r²SCAN predicts that N_i at the 30° Shockley partial in C (space group Fd-3m, #227) (Burgers vector 1/6⟨112⟩, line along ⟨110⟩, glide plane (111), core structure: glide set, with its core atoms paired along the line, one defect per 10.1 Å of line) (remark: this method missed its lab check in Si) has an Eb to the dislocation (q = 0, Eb > 0 attractive) of 4.34 eV, an Eb to the dislocation (q = +1, Eb > 0 attractive) of 4.85 eV and an Eb to the dislocation (q = -1, Eb > 0 attractive) of 5.24 eV.

HSE06 + one-dimensional multiphonon theory predicts that a Ta interstitial defect in sapphire (Al2O3) (M_tot = 1 μ_B at q = +4, M_tot = 0 μ_B at q = +3) (remark: the same atoms are lower as another defect; an unsure charge correction; one vibration describes it poorly; other routes probably dominate; depends on where the coupling is taken; such values missed their lab check badly, and real capture can be far faster) has an electron capture cross section by direct multiphonon emission at 300 K for the defect in charge state +4 of 1.4e-20 cm², an electron capture cross section by direct multiphonon emission at 150 K for the defect in charge state +4 of 1.2e-20 cm², an electron capture cross section by direct multiphonon emission at 450 K for the defect in charge state +4 of 3.2e-20 cm², an electron trapping coefficient at 300 K via direct multiphonon emission, trap charge state +4 prior to capture of 2.7e-13 cm³/s and a thermal activation energy of σn near 300 K, electron capture at q = +4 of 0.03 eV.

HSE06 on r2SCAN geometries gives an O atom (bonded to 2 In and 1 Zn; to 4 In without the defect; 3.01 Å from the defect) at interstitial H (charge -1; as H on metal; nearest metals In at 1.8 Å, In at 1.9 Å, In at 3.0 Å, In at 3.4 Å and Zn at 3.7 Å) in amorphous In-Zn mixed oxide with a molar In-to-Zn ratio of 2:1 (remark: such values missed their lab check; a learned potential made the glass; usually not the lowest form at this charge; includes a lasting rearrangement of the glass) a ¹⁷O C_Q of 3.75 MHz.

ωB97M-V//ωB97X-D3(BJ) predicts that an intermediate of the gas-phase abstraction MoO2Cl2 + GeH3 → MoO2Cl + GeH3Cl (doublet, with both the old and the new bonds) (remark: not checked against measurements) has an enthalpy relative to the separated reactants at 298 K of -80.0 kJ/mol.

r2SCAN+rVV10 predicts that a loss peak (mostly the C-H stretch of CH3 bonded to N; the lower in wavenumber of 2 such) in the infrared difference spectrum (after less before, reacting groups only, field normal to the surface, 20 cm-1 line width) of the step NMe2* + H* → HNMe2 (earlier: HNMe2 dissociates at a bond to H) on clean (111) surface of rhodium (1.0 nm² per periodic cell) (remark: such values missed their lab check in r2SCAN+rVV10; the product may have lower forms) has a harmonic normal-mode frequency of 2831 1/cm.

r²SCAN gives a Mn interstitial defect in O6Pb2TiZr (space group R3m, #160) (remark: a lower state may be missing) an unpaired electron count at charge +7 of 4, an unpaired electron count at charge +4 of 3, an unpaired electron count at charge +3 of 4, an unpaired electron count at charge +2 of 3, an unpaired electron count at charge +1 of 2 and an unpaired electron count at charge 0 of 1.

HSE06 (relaxed in HSE06) gives interstitial hydrogen in amorphous indium hafnium oxide (In:Hf = 5:1) (n = 16 electron-trap sites, EF = E_CBM) (remark: a learned potential made the glass; not checked against measurements) a sites stable in the +1 charge state, as a share of all sites of 100 %.

r²SCAN predicts that an Y atom inserted into amorphous Ti38B25N37 (relaxed from the largest voids, site-averaged) (remark: not checked against measurements; a learned potential made the glass) has a solution energy relative to bulk Y of -1.13 eV.

transition-state theory on rev-vdW-DF2//r2SCAN+rVV10 gives the reaction N-H* + N-Al(NH2)2* → (N)2Al(NH2)* + NH3 (condensation; following N-H* + AlMe3 → N-AlMe2* + CH4 and then N-AlMe2* + NH3 → N-AlMe(NH2)* + CH4 and then N-AlMe(NH2)* + NH3 → N-Al(NH2)2* + CH4; the grafted Al is bonded to one N and two NH2 of the surface) on β-Si3N4(0001) terminated with 6.0 NH2 and 6.0 NH groups per nm² (A_cell = 1.50 nm²) (remark: not checked against measurements; the products lie above the transition state) a log₁₀[k(100 °C)/s⁻¹] for the barrier-crossing step of 7.1, a log₁₀[k(200 °C)/s⁻¹] for the barrier-crossing step of 8.3, a log₁₀[k(300 °C)/s⁻¹] for the barrier-crossing step of 9.1 and a log₁₀[k(400 °C)/s⁻¹] for the barrier-crossing step of 9.7.

rev-vdW-DF2//r2SCAN+rVV10 gives the ligand transfer F* + HI → I* + HF, which hands I to a top Al atom (originally bonded to 5 F) on surface site with coordination number 5 on α-AlF3(01-12) (1.92 nm² slab cell) (remark: not checked against measurements) an initial-state adsorption energy E_ads (negative values indicate binding) of -0.70 eV and a reaction energy from the separated reactants to the separated products of 0.54 eV.

r2SCAN on HSE06 geometries gives Zr-site Au in monoclinic O2Zr (charge 0, spin 1/2, about C1 symmetry, nucleus: Zr with 7 O at 2.05 to 2.29 Å, 2.12 Å from the atom with the most spin) (remark: this charge is never the stable one) a quadrupole interaction constant eQV_zz/h for zirconium-91 of -16.8 MHz and a local spin population from Voronoi analysis of -0.009 electrons.

optB88-vdW//rev-vdW-DF2 gives SiHI2 on Co/Si-terminated CoSi(100) with 0.6 iPr-dad nm⁻² preadsorbed (1.56 nm² cell, iPr-dad: 1,4-diisopropyl-1,4-diazabutadiene) (remark: the same calculation in rev-vdW-DF2 missed its lab check on clean surfaces; an adsorbed state may be short-lived; the clean surface's cell may differ in width) a change in E_ads with respect to the pristine surface (positive = less strongly bound) of -0.25 eV.

r2SCAN ΔSCF gives the O atom (of those within 4 Å) whose 1s level changes most at an O vacancy (charge +2) in InGaZnO4 in the amorphous phase (remark: not checked against measurements; a learned potential made the glass; some sites include a lasting rearrangement of the glass) a dispersion (1 s.d.) of oxygen 1s core-level shifts among 71 sites of 0.38 eV.

one-shot HSE06 on r2SCAN+rVV10 orbitals and geometries gives a freestanding Hf0.5Zr0.5O2 membrane with (101) faces and 6 cation layers, derived from the tetragonal P42/nmc polymorph (indexed on a 3.6 × 3.6 × 5.2 Å cell, Hf and Zr in alternate planes, with 2 H2O taken up on each face, doped with 1 Ti for Hf per 45 Å² cell, dopants in the middle layers) (remark: not checked against measurements; the doped film is only metastable; sensitive to the arrangement of H; the k-mesh can miss a band edge) an E_vac − E_VBM at the face with the higher vacuum level before doping of 7.66 eV, an ionisation energy at the face with the lower vacuum level before doping of 7.38 eV, a χ at the face whose vacuum level was higher before doping of 2.49 eV, a χ, face with the lower vacuum level pre-doping of 2.21 eV and a computed bandgap (counting any surface states) of 5.2 eV.

RPBE//rev-vdW-DF2 predicts that Ir(EtCp)(cod) adsorbed on Ir(211) precovered with 7.7 NH per nm² (1.82 nm² cell, cod: 1,5-cyclooctadiene) (remark: the same calculation in rev-vdW-DF2 missed its lab check on clean surfaces; an adsorbed state may be short-lived; an adsorbate's ring lies on the surface, and has nearly left its metal; it binds differently on the clean surface) has a change in E_ads with respect to the pristine surface (positive = less strongly bound) of 1.19 eV.

CCSD(T)//ωB97X-D3(BJ) gives the homogeneous gas-phase protolytic reaction between WH2Cl4 and H2 producing WH3Cl3 and HCl (remark: the same calculation in ωB97M-V missed its lab check on transition metals' reaction enthalpies) a H(products) − H(reactants) at 298 K of 27.1 kJ/mol.

RPBE predicts that W diffusion along the Rh(111)/Al-terminated α-Al2O3(0001) coincidence interface (3:1 lattice match, 30° rotation, strains of -2.2% and -2.2% in Al2O3) (remark: the same calculation in r2SCAN missed its lab check; an idealized interface; the cell's two interfaces act on each other across the thin layer) has a total activation energy for diffusion along [-101] of 2.91 eV, a total activation energy for diffusion along [1-21] of 2.91 eV, an activation energy in the easiest direction minus the bulk value of -0.99 eV and a Qgb,min − Q_bulk + E_seg of -1.31 eV.

optB88-vdW//rev-vdW-DF2 predicts that I transfer to the surface (SiH2I2* → SiH2I* + I*) on the Si-terminated NiSi2(111) slab with a preadsorbed Cl layer of 7.8 atoms nm⁻² (slab cell with a surface area of 1.15 nm²) (remark: the same calculation in rev-vdW-DF2 missed its lab check on clean surfaces' barriers; the surface itself rearranges; the layer rearranges into a higher form than its reference, and a lower one may exist; the barrier may be too high, as the path starts above the reactants' lowest state) has a reverse barrier referenced to the products adsorbed separately of 0.97 eV.

optB86b-vdW on r2SCAN geometries predicts that Rh impurity in NiSi (space group Pnma, #62) (chemical potentials bounded by the elemental phases or spontaneous vacancy formation, competing compounds not considered) (remark: the same calculation in r2SCAN missed its lab check; may not be converged with the cell's size; this route is in doubt) has an equilibrium activation energy Q for diffusion via Si vacancies in the Ni-rich limit, measured from its lowest-energy site of 2.57 eV and an equilibrium Ea for Si-vacancy-assisted diffusion from the ground-state site, Si-rich of 5.51 eV.

HSE06 predicts that the Al–Al complex (Al_Zr–Al_Hf) in HfO4Zr (space group Pc, #7) (polar orthorhombic phase, Hf and Zr in alternate (001) planes, charge -1, spin 1/2, about C1 symmetry, nucleus: Al with 6 O at 1.85 to 1.99 Å, part of the defect, 1.99 Å from the atom with the most spin) (remark: this charge is never the stable one; the isotropic part lacks core polarization) has a ²⁷Al isotropic hyperfine coupling constant of -22.4 MHz and a ²⁷Al dipolar hyperfine coupling b (A∥ = a_iso + 2b) of 0.88 MHz.

r2SCAN molecular dynamics predicts that one impact of a neutral 35 eV Ar atom on free monolayer of h-BN (incident along the normal, on a line that passes 0.71 Å from B at the top and 0.73 Å from N at the top, slab at 0 K) (remark: one trajectory, not a mean) has a final Ek(remaining atoms) at t = 277 fs of 15.03 eV, a final ΔE_pot (t = 277 fs) of 11.55 eV and an energy transferred to the surrounding solid, modelled by damping, over the full 277 fs trajectory of 7.85 eV.

LDA predicts that antipolar orthorhombic Pbca HfO2 with a scandium cation fraction of 12.5% and a compensating oxygen-vacancy concentration of 3.12% of O sites (in-plane lattice fixed to the polar phase's (111) plane at 0% biaxial strain, most stable orientation of this phase, one Hf28Sc4O62 special quasirandom structure) (remark: not checked against measurements) has a shortest pseudocubic lattice parameter of 4.979 Å, a median of the three pseudocubic lattice parameters of 5.008 Å and a longest pseudocubic lattice parameter of 5.157 Å.

LAK on r2SCAN geometries gives an O atom (bonded to 2 In and 1 Ga; 2.68 Å from the defect) at interstitial H (charge -1; as a hydroxyl; nearest metals Ga at 2.3 Å, Ga at 2.4 Å, In at 2.6 Å, In at 2.8 Å and Ga at 3.0 Å) in amorphous In-Ga mixed oxide with a molar In-to-Ga ratio of 2:1 (remark: such values missed their lab check; a learned potential made the glass; it may ionize in a larger cell; metals trap two of the electrons, and in HSE06 such forms are almost never as stable as charge +1; includes a lasting rearrangement of the glass) a ¹⁷O C_Q of 5.03 MHz.

ωB97M-V/SMD//B3LYP-D4 predicts that the second transition state in the aqueous cleavage of the Si-N bond of SiF3-NHSi(NH2)3 (a cluster model of silicon nitride) by water (3 further explicit waters, in pure water, associative path; at this point: H transfer) has a Si-N WBO (bond to leaving group) of 0.77, an intrinsic atomic orbital partial charge on the central silicon atom of 1.97 e and an IAO-derived partial atomic charge on the N being displaced of -1.20 e.

r2SCAN on r2SCAN+rVV10 geometries gives a surface Ti atom (bonded to 8 Si, and to C of the adsorbate; 0.1 Å below the adsorbate-free surface's top heavy atom; one of 2 alike) beside intact adsorbed CF on bare C54-TiSi2(001) (coverage 0.64 per nm²) (remark: the thin slab distorts; the surface is metastable, as it has a lower form; at best metastable, as a reacted form is lower) a Q_Bader of Ti (ground state) of 1.26 e, a Bader charge of Ti with the core hole (hole charge included) of 0.86 e and a peak-to-peak variation of the initial-state titanium 2p3/2 shift among like atoms of 0.13 eV.

ωB97M-V/C-PCM//B3LYP-D4 gives W–O bond cleavage in WO2(OH)-OWO2OH (a cluster model of WO3) by H3PO4 in aqueous solution (without additional explicit water molecules, etchant 1 mol L⁻¹, route in which the metal binds the incoming group first) (remark: this method missed its lab check; rough, as its top isn't a saddle; the metal has fewer neighbors than in many solids, so may react far more easily than its film; the metal may hold too few waters; ωB97M-V's barriers on metals are below measured ones; forms with a further bridge, which can be much lower, were left out) an overall free-energy barrier ΔG‡ (25 °C, largest climb from the reactants or any earlier minimum) of 63.0 kJ/mol and a log₁₀(k_TST/s⁻¹) per bond (25 °C, [etchant] = 1 M) of 1.8.

PBEsol on rescaled r2SCAN geometries gives an unsupported 1.75-nm-thick nanosheet with (110) faces, made of HfN (space group Fm-3m, #225) (thickness of 11 atomic planes) a largest atomic moment, m_max of 0.24 Bohr magnetons, a minimum atomic magnetic moment m_min (negative when opposite to the largest moment) of 0.00 Bohr magnetons and a net total of the atom-resolved magnetic moments (22-atom cell) of 0.52 Bohr magnetons.

DD-PBE0 on HSE06 geometries predicts that the Li–Fe complex (Li_Ga–Fe_Ga) in hexagonal GaN (charge -2, spin 5/2, about Cs symmetry, nucleus: Ga with 4 N at 1.93 to 1.96 Å, 3.18 Å from the atom with the most spin, mean of 2 alike) (remark: the isotropic part lacks core polarization) has an isotropic hf interaction constant a of ⁶⁹Ga of 7.27 MHz and an anisotropic part (A∥ − a_iso)/2 of the ⁶⁹Ga hyperfine interaction of 0.83 MHz.

optB86b-vdW on r2SCAN geometries gives Re migration by the vacancy mechanism in MoP (space group P-6m2) (on Mo's site, paired with a vacancy of Mo) (remark: not checked against measurements; activation energies built on it missed their lab check) an in-plane migration barrier, (001) plane of 3.94 eV, an upper bound on the barrier to 3D long-range migration, Em of 5.60 eV and a maximum saddle-point energy of the dopant-moving jumps, with the lowest dopant–vacancy pair as zero of 3.93 eV.

HSE06 predicts that the vacancy–Sr complex (V_O–Sr_Hf) in ferroelectric orthorhombic HfO2 (lowest formation energy configuration for each q) (remark: not checked against measurements) has a defect relaxation volume in charge state -1 at EF = E_VBM of 9.4 Å³ and a defect relaxation volume in charge state -1 at EF = E_CBM of 8.0 Å³.

RPBE on r2SCAN geometries predicts that an P atom inserted into amorphous Ta50C25N25 (relaxed from the largest voids, site-averaged) (remark: the same calculation in r2SCAN missed its lab check; a learned potential made the glass; other atoms move most in some hops; some hops don't start from their lowest state; the glass settled further at some sites; single hops understate the barrier to diffusion) has a migration barrier of the lowest-energy single hop, relative to its starting site of 1.68 eV and an insertion energy at the transition state of the easiest hop, with respect to bulk P of 2.10 eV.

r²SCAN predicts that interstitial P (P_i) diffusion in CoSi2 (space group Fm-3m, #225) (resting state P_Co plus kicked-out Co, rate-limiting saddle of three-dimensional migration, CN = 3 Si + 3 Co, off-lattice host Si) (remark: rough, from a coarse k-mesh) has a relaxation volume of 17.3 Å³.